Compound; Space group; System; Method; Total (electronic + ionic) dielectric constant passed to AMSET; Effective polar phonon energy [meV]
TiAuIn; F-43m; temperature: 600, bands: hse06, carriers: electrons, doping: 19; phonons at Γ and the response to a field (r²SCAN); 29.1; 26
tetragonal ordered AgIn₀.₅Ga₀.₅Te₂; I-4; temperature: 900, bands: hse06, carriers: holes, doping: 19; phonons at Γ and the response to a field (r²SCAN+rVV10); 12.1; 21
rhombohedral CaPb₄Se₅; R-3m; -; phonons at Γ and the response to a field (r²SCAN+rVV10); 73.1; 19
tetragonal O₅V₂; P4/n; temperature: 900, bands: hse06, carriers: electrons, doping: 19; phonons at Γ and the response to a field (r²SCAN+rVV10); 30.9; 90
cubic ordered Ga₀.₂₅Al₀.₇₅As; P-43m; -; phonons at Γ and the response to a field (r²SCAN); 11.0; 44
rhombohedral BaP₂Th; R-3m; temperature: 600, bands: hse06, carriers: electrons, doping: 19; phonons at Γ and the response to a field (r²SCAN); 32.3; 34
orthorhombic AgBaScTe₃; Pnma; temperature: 600, bands: hse06, carriers: electrons, doping: 19; phonons at Γ and the response to a field (r²SCAN); 17.3; 19
RbBaYWO6; P42/mmc; -; phonons at Γ and the response to a field (r²SCAN); 35.5; 67
monoclinic SeTe₂; P2/c; temperature: 300, bands: hse06, carriers: holes, doping: 19; phonons at Γ and the response to a field (r²SCAN); 12.2; 12
cubic BiCs₃; Fm-3m; temperature: 300, bands: hse06, carriers: electrons, doping: 19; phonons at Γ and the response to a field (r²SCAN+rVV10); 16.2; 8
monoclinic AgAs₂AuTe₂; C2; -; phonons at Γ and the response to a field (r²SCAN+rVV10); 26.4; 12
hexagonal N₂WZn; P6₃/mmc; -; phonons at Γ and the response to a field (r²SCAN); 29.9; 31
monoclinic Nb₂SiTe₄; P2₁/c; temperature: 600, bands: hse06, carriers: holes, doping: 19; phonons at Γ and the response to a field (r²SCAN+rVV10); 18.3; 32
rhombohedral BiITe; R-3m; temperature: 600, bands: hse06, carriers: electrons, doping: 19; phonons at Γ and the response to a field (r²SCAN+rVV10); 24.1; 15
hexagonal CaPo; P6₃/mmc; temperature: 900, bands: hse06, carriers: electrons, doping: 19; phonons at Γ and the response to a field (r²SCAN); 12.6; 24
Ba2SrNi3O9; R-3c; temperature: 600, bands: hse06, carriers: electrons, doping: 19; phonons at Γ and the response to a field (r²SCAN+U+rVV10); 22.2; 40
tetragonal Ga₄Sb₂SeSn; I-42m; -; phonons at Γ and the response to a field (r²SCAN+rVV10); 18.1; 24
zinc-blende Sn₀.₅Si₀.₅; -; temperature: 600, bands: hse06, carriers: electrons, doping: 19; phonons at Γ and the response to a field (r²SCAN); 15.0; 44
triclinic AlNaSn₅; P1; temperature: 900, bands: hse06, carriers: holes, doping: 19; phonons at Γ and the response to a field (r²SCAN+rVV10); 19.6; 10
Bi2TeS2; R3m; temperature: 900, bands: hse06, carriers: holes, doping: 19; phonons at Γ and the response to a field (r²SCAN+rVV10); 62.3; 26
Mg13HgSi7; R3; temperature: 300, bands: hse06, carriers: holes, doping: 19; phonons at Γ and the response to a field (r²SCAN); 24.4; 32
tetragonal AuCd₂GaTe₄; I-42m; temperature: 600, bands: hse06, carriers: holes, doping: 19; phonons at Γ and the response to a field (r²SCAN+rVV10); 14.0; 16
cubic AgBiSe₂; Fd-3m; temperature: 600, bands: hse06, carriers: electrons, doping: 19; phonons at Γ and the response to a field (r²SCAN+rVV10); 65.4; 18
BaMg2Bi2; Pnma; temperature: 600, bands: hse06, carriers: electrons, doping: 19; phonons at Γ and the response to a field (r²SCAN+rVV10); 20.3; 13
YGeSbTe4; Pnma; temperature: 900, bands: hse06, carriers: holes, doping: 19; phonons at Γ and the response to a field (r²SCAN); 76.1; 15
monoclinic ordered HgAs₀.₅P₁.₅; Pc; temperature: 600, bands: hse06, carriers: holes, doping: 19; phonons at Γ and the response to a field (r²SCAN+rVV10); 16.5; 11
cubic ordered Ga₀.₂₅Al₀.₇₅Sb; P-43m; -; phonons at Γ and the response to a field (r²SCAN+rVV10); 12.5; 35
tetragonal AgInTe₂; I-42d; temperature: 900, bands: hse06, carriers: holes, doping: 19; phonons at Γ and the response to a field (r²SCAN+rVV10); 12.1; 20
monoclinic Pb₄S₇; C2; temperature: 300, bands: hse06, carriers: holes, doping: 19; phonons at Γ and the response to a field (r²SCAN+rVV10); 37.3; 25
orthorhombic Cs₄InNbP₄; P2₁2₁2; temperature: 900, bands: hse06, carriers: holes, doping: 19; phonons at Γ and the response to a field (r²SCAN); 10.9; 15
trigonal Cu₉Sc₅Se₁₂; P31m; temperature: 300, bands: hse06, carriers: electrons, doping: 19; phonons at Γ and the response to a field (r²SCAN+rVV10); 20.4; 29
monoclinic Ga₂Te₅; C2/m; temperature: 600, bands: hse06, carriers: holes, doping: 19; phonons at Γ and the response to a field (r²SCAN+rVV10); 30.4; 17